gas-phase ion-pair formation e⁻ + Si(tBu)F2 → Si(tBu)F⁺ + F⁻ + e⁻ by B2GP-PLYP-D3(BJ)//ωB97X-D3(BJ) (remark: not checked against measurements) -> 0 K thermochemical threshold energy 9.87 eV
α-cristobalite SiO2(101) with 4.9 single silanols per nm², etch step (*NH)2(*O)SiF + H(g) → (*NH)(*O)SiHF + *NH• (H• breaking the Si-N back bond, from the Si side; NH in place of two of the site's O neighbours), 1.63 nm² cell by r2SCAN+rVV10 (remark: the product is barely a minimum) -> ZPE(product) − ZPE(separated reactants) 0.16 eV
aqueous half-reaction [Cu(C6H4O2)(H2O)2] + e⁻ ⇌ [Cu(C6H5O2)(OH)]⁻ + H2O, ligand, in any protonation state: catecholate by ωB97M-V/SMD//B3LYP-D4 with 12 explicit outer waters (remark: the method's mean absolute error on like measurements is 0.19 V; a ligand is largely a radical, so the oxidation state is only formal) -> standard potential E° vs. SHE -0.16 V
pristine Ru(0001), bis(ethylcyclopentadienyl)ruthenium adsorbed on a full inhibitor layer of acetic acid (bound by AcOH → C2H3O2* + ½ H2; 7.6 per nm²), less one molecule per cell,, slab cell with a surface area of 1.57 nm² by transition-state theory on r2SCAN+rVV10 (remark: not checked against measurements; with estimated vibrations) -> decadic logarithm of the molecular desorption rate constant in s⁻¹ at 150 °C 11.8
bare amorphous HfO2, recoil ejection of O from the surface, kick along the outward normal to the O atom, which has 2 O-Hf bonds to the surface and is outermost, 1.19 nm² cell at 0 K, one trajectory after a recoil of 10.46 eV by r2SCAN molecular dynamics (remark: a learned potential made the glass) -> F$_{restoring}$ on O at t = 63.8 fs 0.32 eV/Å
7 at.% F-doped silica glass (SiOF) modeled as Si$_{36}$F$_{8}$O$_{68}$, reaction Si-F + NH3 → Si-NH2 + HF of one molecule with one Si-F bond, single representative bond, r = 1.58 Å, attacked Si: r(Si-F) = 1.58 Å, r(Si-O) = 1.61/1.61/1.61 Å, leaving F: bound to 1 Si by rev-vdW-DF2 on r2SCAN+rVV10 geometries (remark: the same calculation in r2SCAN+rVV10 missed its lab check on reaction energies; the glass is a bond-switching model) -> final-state energy relative to the free reactant molecule and pristine glass (by-product in the gas phase, negative if exoergic) 0.66 eV
cubic Y$_{2}$O$_{3}$ [Ia-3, #206], V$_{Y}$ defect, charge +1, spin 1, on the Y site with 6 O at a mean 2.28 Å, about C1 symmetry, nucleus: Y with 6 O at 2.23 to 2.32 Å, 2.28 Å from the atom with the most spin by HSE06 (remark: the state is in doubt; the isotropic part lacks core polarization) -> smallest-magnitude principal value of the ⁸⁹Y hyperfine tensor 1.71 MHz, intermediate-magnitude principal value of the ⁸⁹Y hyperfine tensor 2.95 MHz, largest-magnitude principal value of the ⁸⁹Y hyperfine tensor 3.10 MHz
the reaction SiI2OC(CH3)(CHC(CH3)(O))* → SiIOC(CH3)(CHC(CH3)(O))* + I* on Si-terminated IrSi(011) (axes b < a < c) by optB88-vdW//rev-vdW-DF2 (remark: not checked against measurements) -> ΔE$_{r}$ (each adsorbed species calculated separately) -0.61 eV